First-principles data

1. diamond cubic Si in Fd-3m, interstitial Al, charge +1, Td symmetry: HSE06 at r2SCAN's lattice mean distance from Al to 4 Si neighbours (for the defect's Al, 64-site cell, one k-point) 2.479 Å